{"formula": "clean W(110) surface", "case": "Mo(C6H6)2 adsorbed on a full inhibitor layer of aniline (bound by aniline → C6H6N* + ½ H2; 2.7 per nm²), in-plane cell area 1.48 nm²", "xc": "transition-state theory on rev-vdW-DF2//r2SCAN+rVV10", "remark": "not checked against measurements; a structure isn't fully relaxed; with estimated vibrations", "activation energy for molecular desorption from the Arrhenius equation at 250 °C [eV]": 0.56, "decadic logarithm of the molecular desorption rate constant in s⁻¹ at 150 °C": 9.8, "decadic logarithm of the molecular desorption rate constant in s⁻¹ at 250 °C": 11.1, "decadic logarithm of the molecular desorption rate constant in s⁻¹ at 350 °C": 11.9}
{"formula": "model of the native oxide film on cobalt, wurtzite CoO(0001) with bridging OH at a surface density of 5.7 nm⁻²", "case": "tricarbonyl(trimethylenemethane)ruthenium adsorbed on a full inhibitor layer of aniline (bound by aniline + OH* → C6H6N* + H2O; 3.6 per nm²), less one molecule per cell,, in-plane cell area 1.40 nm²", "xc": "transition-state theory on r2SCAN+rVV10", "remark": "not checked against measurements; with estimated vibrations", "activation energy for molecular desorption from the Arrhenius equation at 250 °C [eV]": 0.58, "log10 of the pre-exponential factor for molecular desorption in s⁻¹ at 250 °C": 17.6, "decadic logarithm of the molecular desorption rate constant in s⁻¹ at 150 °C": 10.7, "decadic logarithm of the molecular desorption rate constant in s⁻¹ at 250 °C": 12.0, "decadic logarithm of the molecular desorption rate constant in s⁻¹ at 350 °C": 12.9}
{"formula": "amorphous MoO3 with 4.1 OH per nm² (a model of molybdenum's native oxide)", "case": "MoCl5 adsorbed on a full inhibitor layer of acetic acid (bound by AcOH + OH* → C2H3O2* + H2O; 4.1 per nm²), less one molecule per cell,, 1.46 nm² cell", "xc": "transition-state theory on rev-vdW-DF2//r2SCAN+rVV10", "remark": "not checked against measurements; a structure isn't fully relaxed; one patch of a glass that a learned potential made; the reference layer relaxed to a lower form; with estimated vibrations", "activation energy for molecular desorption from the Arrhenius equation at 400 °C [eV]": 0.75, "decadic logarithm of the molecular desorption rate constant in s⁻¹ at 250 °C": 10.1, "decadic logarithm of the molecular desorption rate constant in s⁻¹ at 400 °C": 11.7, "decadic logarithm of the molecular desorption rate constant in s⁻¹ at 550 °C": 12.7}
{"formula": "amorphous SiO2 with 4.1 OH/nm²", "case": "MoCl5 adsorbed on a full inhibitor layer of phenol (bound by phenol + OH* → C6H5O* + H2O; 4.1 per nm²), in-plane cell area 1.45 nm²", "xc": "transition-state theory on rev-vdW-DF2//r2SCAN+rVV10", "remark": "not checked against measurements; one patch of a glass that a learned potential made; the slab has a lower form; with estimated vibrations", "activation energy for molecular desorption from the Arrhenius equation at 400 °C [eV]": 0.46, "decadic logarithm of the molecular desorption rate constant in s⁻¹ at 250 °C": 12.0, "decadic logarithm of the molecular desorption rate constant in s⁻¹ at 400 °C": 13.1}
{"formula": "amorphous HfO2 with 6.7 OH/nm²", "case": "methoxo(methyl)bis(methylcyclopentadienyl)hafnium adsorbed on a full inhibitor layer of ethanol (bound by EtOH + OH* → C2H5O* + H2O; 5.9 per nm²), less one molecule per cell,, in-plane cell area 1.19 nm²", "xc": "transition-state theory on rev-vdW-DF2//r2SCAN+rVV10", "remark": "not checked against measurements; one patch of a glass that a learned potential made; with estimated vibrations", "activation energy for molecular desorption from the Arrhenius equation at 250 °C [eV]": 0.70, "decadic logarithm of the molecular desorption rate constant in s⁻¹ at 150 °C": 10.4, "decadic logarithm of the molecular desorption rate constant in s⁻¹ at 250 °C": 12.0, "decadic logarithm of the molecular desorption rate constant in s⁻¹ at 350 °C": 13.1}
{"formula": "clean Ru(0001) surface", "case": "triisobutylaluminium adsorbed on a full inhibitor layer of (dimethylamino)trimethylsilane (bound by SiMe3(NMe2) → SiC5H14N* + ½ H2; 1.9 per nm²), less one molecule per cell,, in-plane cell area 1.57 nm²", "xc": "transition-state theory on optB88-vdW//r2SCAN+rVV10", "remark": "not checked against measurements; with estimated vibrations", "activation energy for molecular desorption from the Arrhenius equation at 250 °C [eV]": 2.36, "decadic logarithm of the molecular desorption rate constant in s⁻¹ at 150 °C": -8.6, "decadic logarithm of the molecular desorption rate constant in s⁻¹ at 250 °C": -3.2, "decadic logarithm of the molecular desorption rate constant in s⁻¹ at 350 °C": 0.4}
{"formula": "bare TiN(100) surface", "case": "trihydrido(trimethylamine)aluminium adsorbed, in-plane cell area 1.16 nm²", "xc": "transition-state theory on optB88-vdW//r2SCAN+rVV10", "remark": "not checked against measurements; its electronic state is in doubt", "activation energy for molecular desorption from the Arrhenius equation at 250 °C [eV]": 1.81, "decadic logarithm of the molecular desorption rate constant in s⁻¹ at 150 °C": -3.8, "decadic logarithm of the molecular desorption rate constant in s⁻¹ at 250 °C": 0.3, "decadic logarithm of the molecular desorption rate constant in s⁻¹ at 350 °C": 3.1, "decadic logarithm of the molecular desorption rate constant in s⁻¹ at 450 °C": 5.1}
{"formula": "F-terminated amorphous Al2O3 (7.2 F nm⁻²)", "case": "bis(ethylbenzene)molybdenum adsorbed, in-plane cell area 2.22 nm²", "xc": "transition-state theory on rev-vdW-DF2//r2SCAN+rVV10", "remark": "not checked against measurements; a structure isn't fully relaxed; one patch of a glass that a learned potential made; the slab has a lower form", "activation energy for molecular desorption from the Arrhenius equation at 250 °C [eV]": 1.03, "decadic logarithm of the molecular desorption rate constant in s⁻¹ at 150 °C": 6.0, "decadic logarithm of the molecular desorption rate constant in s⁻¹ at 250 °C": 8.4, "decadic logarithm of the molecular desorption rate constant in s⁻¹ at 350 °C": 9.9, "decadic logarithm of the molecular desorption rate constant in s⁻¹ at 450 °C": 11.1}
{"formula": "clean Mo(110) surface", "case": "MoCl5 adsorbed on a full inhibitor layer of octylphosphonic acid (bound by OctPO3H2 → PC8H18O3* + ½ H2; 5.9 per nm²), in-plane cell area 1.54 nm²", "xc": "transition-state theory on rev-vdW-DF2//r2SCAN+rVV10", "remark": "not checked against measurements; the adsorbed precursor is ionized, so this holds only at about one per cell; with estimated vibrations", "activation energy for molecular desorption from the Arrhenius equation at 400 °C [eV]": 0.91, "decadic logarithm of the molecular desorption rate constant in s⁻¹ at 250 °C": 8.1, "decadic logarithm of the molecular desorption rate constant in s⁻¹ at 400 °C": 10.1, "decadic logarithm of the molecular desorption rate constant in s⁻¹ at 550 °C": 11.3}
{"formula": "clean distorted cubic-phase TaN(100)", "case": "tricarbonyl(2,3-dimethylbutadiene)ruthenium adsorbed, in-plane cell area 1.54 nm²", "xc": "transition-state theory on optB88-vdW//r2SCAN+rVV10", "remark": "not checked against measurements; a structure isn't fully relaxed; includes a rearrangement of the surface; its electronic state is in doubt; the adsorbed molecule has a nearly broken bond; the ideal slab's distortion is peculiar to this cell", "activation energy for molecular desorption from the Arrhenius equation at 250 °C [eV]": 3.02, "decadic logarithm of the molecular desorption rate constant in s⁻¹ at 150 °C": -15.1, "decadic logarithm of the molecular desorption rate constant in s⁻¹ at 250 °C": -8.2, "decadic logarithm of the molecular desorption rate constant in s⁻¹ at 350 °C": -3.5, "decadic logarithm of the molecular desorption rate constant in s⁻¹ at 450 °C": -0.2}
{"formula": "1 ML H(fcc)/Co(0001)", "case": "tricarbonyl(trimethylenemethane)ruthenium adsorbed, in-plane cell area 0.84 nm²", "xc": "transition-state theory on r2SCAN+rVV10", "remark": "not checked against measurements; another reaction may be faster", "activation energy for molecular desorption from the Arrhenius equation at 250 °C [eV]": 0.40, "log10 of the pre-exponential factor for molecular desorption in s⁻¹ at 250 °C": 16.8, "decadic logarithm of the molecular desorption rate constant in s⁻¹ at 150 °C": 12.0, "decadic logarithm of the molecular desorption rate constant in s⁻¹ at 250 °C": 12.9}
{"formula": "hydroxylated wurtzite ZnO(0001) (5.6 bridging OH/nm²)", "case": "bis(ethylcyclopentadienyl)ruthenium adsorbed, in-plane cell area 1.08 nm²", "xc": "transition-state theory on ωB97M-V//r2SCAN+rVV10", "remark": "not checked against measurements; the polar slab has an unscreened field", "activation energy for molecular desorption from the Arrhenius equation at 250 °C [eV]": 1.09, "decadic logarithm of the molecular desorption rate constant in s⁻¹ at 150 °C": 4.6, "decadic logarithm of the molecular desorption rate constant in s⁻¹ at 250 °C": 7.2, "decadic logarithm of the molecular desorption rate constant in s⁻¹ at 350 °C": 8.8, "decadic logarithm of the molecular desorption rate constant in s⁻¹ at 450 °C": 10.0}